Calculated properties

[DFT (r2SCAN)] LiYS₂ (space group R-3m): net spin moment = 0.00 μB per atom
[r2SCAN+rVV10] AgPo₂Br (space group P2₁/c): net spin moment = 0.00 μB per atom